Computed values

compound	space group	system	method	remark	result	measured
Al4SnSiO10	Amm2	-	rigid-ion Morse (force field)	doubtful: it relaxed to a cell whose proportions differ from the given one's by over 8%	cell volume per atom 10.1 Å3/atom	-
BiSbTe<sub>3</sub>	#160	ultrathin sheet, number of layers: 1	PBE+D3(BJ)	-	electron effective mass m* 0.10 m_e	-
tin germanide (SnGe)	#216	B<sub>Sn</sub> center, sublattice concentration 1/16	DFT (PBEsol)	-	substitution energy E<sub>sub</sub> 1.17 eV	-
Ga<sub>2</sub>NP	#115	O<sub>N</sub> center, sublattice concentration 1/8	DFT (PBE)	doubtful: it includes the strain energy of another functional's geometry	substitution energy E<sub>sub</sub> -2.15 eV	-
Mg2Zn3O5	Imm2	-	DFT (PBE)	-	calculated widest band gap in the vicinity of the Fermi level 1.564 eV; calculated E<sub>gap</sub> (HOMO-LUMO) 1.564 eV	Zn0.6Mg0.4O (alloy, wurtzite, P63mc): optical gap = 4.35 eV (film, 298 K, direct-gap plot, excitonic edge, barrier layer, optical transmittance)
Nb3In	Pm-3n	neutral In vacancy, 32-atom cell	DFT (PBEsol)	-	electronic density of states near the Fermi level (within about 0.4 eV) 1.328 states/eV per atom	-
(110) C surface	#227	slab thickness 6.3 Å, H-passivated	HSE06@PBE	-	ionisation energy 3.86 eV	-
(010) AgGaSeTe surface	#9	d<sub>slab</sub> = 8.6 Å	HSE06@PBE	-	E<sub>vac</sub> − E<sub>CBM</sub> 3.80 eV	-
Mg4S2SeTe	P3m1	(11-20) surface, 8.4 Å film	DFT (PBEsol)	-	E<sub>vac</sub> − E<sub>CBM</sub> 3.35 eV	-
In<sub>3</sub>As<sub>2</sub>Sb	#6	Cd<sub>In</sub> center (site 3 of 6), sublattice concentration 1/12	r²SCAN+D3(BJ)	-	calculated E<sub>gap</sub> (HOMO-LUMO) 0.000 eV	-
Cd<sub>5</sub>SeTe<sub>4</sub>	#160	Sb<sub>Te</sub> center (site 1 of 4), 25% Sb substitution	PBE+D4	doubtful	total spin moment per cell 0.132 μ_B; highest spin moment of any atom 0.107 μ_B	-
Ge<sub>3</sub>Si	#186	-	hybrid DFT (HSE06)	-	calculated minimum direct band gap 0.897 eV	-
scandium gold germanide (ScAuGe)	#129	(100)-oriented surface, d<sub>slab</sub> = 11.9 Å	PET-OMAD-S (machine-learned potential)	-	surface energy per unit area 0.90 J m⁻²	-
HfSSe	#156	ultrathin sheet, 4 ML	PBE+D3(BJ)	-	cleaving energy 0.44 J m⁻²	-
TiVGe4	F222	-	SevenNet-0 (machine-learned potential)	without LO-TO splitting	highest Γ-point phonon frequency 251 cm-1	-
tetragonal WO<sub>3</sub>	#129	neutral O<sub>i</sub> center, supercell of 32 atoms	DFT (PBEsol)	-	largest displacement magnitude among host-lattice atoms 0.039 Å	-